Simulation summary

Calculations on Ir2MnAl (Cmcm) with DFT (r2SCAN) yield a μ_0M (r2SCAN) of 0.00 T.

Calculations on triclinic FePtF5 (P-1) with DFT (r2SCAN) yield a μ_0M (r2SCAN) of 0.00 T.

With DFT (r2SCAN), we obtain for Li2TcI6 (C2/m) a μ_0M (r2SCAN) of 0.00 T.

Calculations on trigonal Cr3SBr7 (P3m1) with DFT (r2SCAN) yield a μ_0M (r2SCAN) of 0.39 T.

Calculations on Ba3FeOsO7 (I4mm) with DFT (r2SCAN) yield a μ_0M (r2SCAN) of 0.00 T.

Calculations on monoclinic KCrMoF7 (Cm) with DFT (r2SCAN) yield a μ_0M (r2SCAN) of 0.00 T.

With DFT (r2SCAN), we obtain for orthorhombic LiFeO2 (Pmmn) a μ_0M (r2SCAN) of 0.00 T.

With DFT (r2SCAN), we obtain for orthorhombic FeOsCl8 (Cmcm) a μ_0M (r2SCAN) of 0.00 T.

With DFT (r2SCAN), we obtain for CrF3 (R-3) a μ_0M (r2SCAN) of 0.67 T.

Calculations on hexagonal CsOsO3 (P63/mmc) with DFT (r2SCAN) yield a μ_0M (r2SCAN) of 0.00 T.

Calculations on Sr3BiMnF5 (P4/nmm) with DFT (r2SCAN) yield a μ_0M (r2SCAN) of 0.00 T.

Calculations on orthorhombic Rb2MnAs2 (Ibam) with DFT (r2SCAN) yield a μ_0M (r2SCAN) of 0.21 T.

With DFT (r2SCAN), we obtain for tetragonal Rb2MnBr4 (I4/mmm) a μ_0M (r2SCAN) of 0.00 T.

With DFT (r2SCAN), we obtain for tetragonal KCrCl2 (I4/mcm) a μ_0M (r2SCAN) of 0.00 T.

Calculations on tetragonal TlCrF4 (P4/mbm) with DFT (r2SCAN) yield a μ_0M (r2SCAN) of 0.00 T.